Compound & Case & Theory & Remark & Net spin moment (charge state +2) [μB] & Shortest distance across the vacancy, Ga-Hf (charge state +2) [Å] \\
\hline
an O vacancy near the interface of amorphous HfO2 on amorphous In3GaZn2O8 & 0.5 Å into the amorphous In3GaZn2O8 from interface 1, at a site bonded to 1 Ga + 1 Hf + 1 Zn & HSE06 hybrid DFT & one site in one model & 0.00 & 3.36 \\